Simulation summary

monoclinic ordered In0.75Ga0.25As (No. 8) by DFT-PBE => cell parameter a 7.451 Å, lattice constant b 4.302 Å, length of lattice vector c 14.29 Å, density 5.255 g cm⁻³, ⟨d_NN⟩ 2.607 Å, average distance from Ga to its 4 nearest neighbors 2.568 Å